DFT results

r²SCAN run on Hf7ZrO16 in I-4m2 finished: average frequency weighted by the Hf partial VDOS = 150 cm⁻¹, average frequency weighted by the Zr partial VDOS = 219 cm⁻¹, average frequency weighted by the O partial VDOS = 460 cm⁻¹